Simulation summary

With r2SCAN+D3(BJ)+SOC, we obtain for Sn substituting for Si in MgPtSi (Pnma) (1 in 16) (remark: doubtful: it includes the strain energy of another functional's geometry) a ΔE_sub of 0.8 eV.

With optPBE-vdW, we obtain for Cd substituting for In in Ni3InN (Pm-3m) (1 in 8) a ΔE_sub of -0.1 eV.

Calculations on Ga at the Cd position (next to 4 Te) in Cd4STe3 (#25) (1 in every 16 substituted) with r2SCAN+D3(BJ) (remark: doubtful) yield a ΔE_sub of 1.1 eV.

With DFT-PBEsol, we obtain for Hf at the Sc position in ScGe2 (#15) (1 in every 10 substituted) a ΔE_sub of 0.1 eV.

With MACE-MPA-0 (machine-learned potential), we obtain for S at the P position (8-fold site) in ZrNiP2 (#129) (1 in every 16 substituted) a ΔE_sub of 0.0 eV.

Calculations on S at the As position (site 3 of 3) in Ga8P5As3 (#1) (1 in every 6 substituted) with vdW-DF-C09 (remark: doubtful: it includes the strain energy of another functional's geometry) yield a ΔE_sub of 0.1 eV.

With hybrid DFT (HSE06), we obtain for Zn at the Pt position (site 2 of 3) in tetragonal AlPt3 (#127) (1 in every 24 substituted) a ΔE_sub of -0.6 eV.

With DFT-PBEsol, we obtain for Al at the Si position (site 2 of 2) in Sn3Si3N8 (#5) (1 in every 6 substituted) a ΔE_sub of 0.5 eV.